DFT results

[r2SCAN+rVV10] C8H36N4O16P4 [P-1]: energy above the hull (EAH) = 101 meV atom⁻¹, cohesive energy (E_coh) = 4.18 eV/atom, calculated density = 1.67 g cm⁻³
[r2SCAN] CsPdP4O12 [P21]: energy above the hull (EAH) = 0.0 meV atom⁻¹, cohesive energy (E_coh) = 4.97 eV/atom, calculated density = 3.51 g cm⁻³